Calculated properties

| crystal | space group | case | functional | remark | result |
|---|---|---|---|---|---|
| K2NbCl2Br4 | C2/m | P = 0.5 GPa | PBEsol+DMFT | - | largest lasting moment of a d shell in the paramagnet 0.924 μB; largest instantaneous moment of a d shell 1.645 μB |
| TiSn3S4Te4 | C2 | -1.5% (100) biaxial strain | PBEsol+DMFT | - | largest lasting moment of a d shell in the paramagnet 0.049 μB; largest instantaneous moment of a d shell 1.471 μB; mass enhancement of the quasiparticles 1.021 |
| Fe3Pb2 | R-3m | in the Fe3Sn2 lattice | PBEsol+DMFT | - | largest lasting moment of a d shell in the paramagnet 1.584 μB; largest instantaneous moment of a d shell 2.215 μB; mass enhancement of the quasiparticles 3.945 |
| TiCoPtAl | I-4m2 | - | PBEsol+DMFT | - | largest lasting moment of a d shell in the paramagnet 0.279 μB; largest instantaneous moment of a d shell 1.579 μB; mass enhancement of the quasiparticles 1.353 |
| Mn3FeRu12 | Im-3m | - | PBEsol+DMFT | - | largest lasting moment of a d shell in the paramagnet 1.500 μB; largest instantaneous moment of a d shell 2.531 μB; mass enhancement of the quasiparticles 2.045 |
| NiCo4Ge2 | R-3m | -1.5% (0001) biaxial strain | PBEsol+DMFT | - | largest lasting moment of a d shell in the paramagnet 0.301 μB; largest instantaneous moment of a d shell 1.416 μB; mass enhancement of the quasiparticles 1.649 |
| Pt2CoAl3 | P4/mmm | - | PBEsol+DMFT | - | largest lasting moment of a d shell in the paramagnet 0.235 μB; largest instantaneous moment of a d shell 1.320 μB; mass enhancement of the quasiparticles 1.233 |
| MnPt3 | P4/mmm | +0.8% (001) biaxial strain | PBEsol+DMFT | - | largest lasting moment of a d shell in the paramagnet 3.606 μB; largest instantaneous moment of a d shell 3.762 μB |
| CaCoF5 | C2/m | -2% biaxial strain in the (001) plane | PBEsol+DMFT | - | largest lasting moment of a d shell in the paramagnet 3.796 μB; largest instantaneous moment of a d shell 3.819 μB |
| Fe5Al3 | Immm | - | PBEsol+DMFT | - | largest lasting moment of a d shell in the paramagnet 2.065 μB; largest instantaneous moment of a d shell 2.442 μB |
| VGe | P213 | - | PBEsol+DMFT | - | largest lasting moment of a d shell in the paramagnet 0.206 μB; largest instantaneous moment of a d shell 1.911 μB; mass enhancement of the quasiparticles 1.297 |
| Fe2Ru9Cu | P4/mmm | +1.5% (001) biaxial strain | PBEsol+DMFT | - | largest lasting moment of a d shell in the paramagnet 0.714 μB; largest instantaneous moment of a d shell 2.025 μB; mass enhancement of the quasiparticles 1.454 |
| FeAgO4 | I-4 | - | PBEsol+DMFT | - | largest lasting moment of a d shell in the paramagnet 0.842 μB; largest instantaneous moment of a d shell 1.874 μB |
| Co2Ga2Ge | P-3m1 | -1% biaxial strain in the (0001) plane | PBEsol+DMFT | - | largest lasting moment of a d shell in the paramagnet 0.151 μB; largest instantaneous moment of a d shell 1.355 μB; mass enhancement of the quasiparticles 1.325 |
| FeCo2Zn | Fm-3m | - | PBEsol+DMFT | - | largest lasting moment of a d shell in the paramagnet 2.477 μB; largest instantaneous moment of a d shell 2.702 μB |
| Mn2AgAl3 | P4/mmm | -1.5% uniaxial strain parallel to [001] | PBEsol+DMFT | - | largest lasting moment of a d shell in the paramagnet 2.060 μB; largest instantaneous moment of a d shell 2.628 μB |
| MoMn3S4 | P-43m | - | PBEsol+DMFT | - | largest lasting moment of a d shell in the paramagnet 3.736 μB; largest instantaneous moment of a d shell 3.864 μB |
| Fe3CoS6 | R-3 | - | PBEsol+DMFT | - | largest lasting moment of a d shell in the paramagnet 0.669 μB; largest instantaneous moment of a d shell 1.732 μB; mass enhancement of the quasiparticles 1.638 |
| ordered Mo0.5W0.5ZrS4 | P3m1 | - | PBEsol+DMFT | - | largest lasting moment of a d shell in the paramagnet 0.000 μB; largest instantaneous moment of a d shell 1.757 μB; mass enhancement of the quasiparticles 1.003 |
| Ir2CoPdSi2 | P3m1 | -1% (0001) biaxial strain | PBEsol+DMFT | - | largest lasting moment of a d shell in the paramagnet 1.130 μB; largest instantaneous moment of a d shell 1.649 μB; mass enhancement of the quasiparticles 2.099 |
| MnGa4 | Im-3m | +2% equibiaxial strain in (110), other strain components zero | PBEsol+DMFT | not the ground state | largest lasting moment of a d shell in the paramagnet 0.690 μB; largest instantaneous moment of a d shell 2.013 μB; mass enhancement of the quasiparticles 1.705 |
| V2RuNi2Si4 | P3m1 | - | PBEsol+DMFT | - | largest lasting moment of a d shell in the paramagnet 0.675 μB; largest instantaneous moment of a d shell 2.049 μB; mass enhancement of the quasiparticles 1.514 |
| FeNi5 | Cmmm | on the lattice of FePd5 | PBEsol+DMFT | - | largest lasting moment of a d shell in the paramagnet 2.870 μB; largest instantaneous moment of a d shell 2.990 μB |
| LuCuO3 | R-3c | on the lattice of LaCuO3 | PBEsol+DMFT | - | largest lasting moment of a d shell in the paramagnet 0.155 μB; largest instantaneous moment of a d shell 0.951 μB; mass enhancement of the quasiparticles 1.391 |